[DFT-r2SCAN] CaF2-type nickel disilicide, Sn dopant on a Si site (remark: not checked against measurements): isotropic elastic dipole (positive for lattice expansion) = 11.4 eV
[RPBE] fcc silver, substitutional Ir impurity (remark: the same calculation in PBEsol missed its lab check): isotropic elastic dipole (positive for lattice expansion) = -3.0 eV
[DFT-r2SCAN] zincblende Si0.5Ge0.5 (No. 216), S dopant on a Si site, ordered alloy, lowest-energy configuration for each charge state (remark: not checked against measurements): principal value of the isotropic elastic dipole tensor, P, for q = 0 (positive = expansive) = 2.5 eV
[DD-r2SCAN] diamond cubic Si (Fd-3m), interstitial vanadium (V, which isn't a vacancy), in its lowest form at each charge: principal value of the isotropic elastic dipole tensor, P, for q = +2 and EF = E_VBM (positive = expansive) = 5.1 eV
[DFT-r2SCAN] CsCl-type ruthenium aluminide, Y dopant on an Al site (remark: not checked against measurements): isotropic elastic dipole (positive for lattice expansion) = 16.9 eV
[DFT-r2SCAN] zinc-blende GaP (F-43m), Mn on Ga's site, in its lowest form at each charge (remark: not checked against measurements): principal value of the isotropic elastic dipole tensor, P, for q = -1 and EF = E_VBM (positive = expansive) = 1.5 eV
[DFT-HSE06] cubic gallium arsenide, interstitial Al atom, most stable configuration on the diffusion path (remark: the same calculation in r2SCAN missed its lab check): principal value of the isotropic elastic dipole tensor, P, for q = +3 and EF = E_VBM (positive = expansive) = 11.6 eV
[DFT-r2SCAN] fcc aluminum, interstitial F atom, most stable configuration on the diffusion path (remark: the same calculation in PBEsol missed its lab check): isotropic elastic dipole (positive for lattice expansion) = 7.8 eV
[DFT-PBEsol] fcc iridium (No. 225), lattice vacancy, most stable configuration on the diffusion path (remark: this method missed its lab check): isotropic elastic dipole (positive for lattice expansion) = -12.8 eV
[DFT-HSE06] CaF2 (Fm-3m), vacancy of F, in its lowest form at each charge (remark: not checked against measurements): principal value of the isotropic elastic dipole tensor, P, for q = -1 and EF = E_VBM (positive = expansive) = 5.0 eV
[RPBE] gold (No. 225), substitutional Cd impurity (remark: the same calculation in PBEsol missed its lab check): isotropic elastic dipole (positive for lattice expansion) = 1.8 eV
[DFT-HSE06] C (Fd-3m), Sc on C's site, in its lowest form at each charge: principal value of the isotropic elastic dipole tensor, P, for q = -1 and EF = E_VBM (positive = expansive) = 40.0 eV
[DFT-PBEsol] fcc nickel, substitutional Pd impurity (remark: the same calculation in RPBE missed its lab check): isotropic elastic dipole (positive for lattice expansion) = 7.0 eV
[DFT-r2SCAN] L12 scandium trialuminide, Sb dopant on an Al site (remark: not checked against measurements): isotropic elastic dipole (positive for lattice expansion) = 4.6 eV
[DFT-PBEsol] B2 NiAl (Pm-3m), Ag on Ni's site (remark: not checked against measurements): isotropic elastic dipole (positive for lattice expansion) = 8.6 eV
[DFT-r2SCAN] rock-salt TiC (Fm-3m), vanadium (V, which isn't a vacancy) on Ti's site (remark: not checked against measurements): isotropic elastic dipole (positive for lattice expansion) = -4.7 eV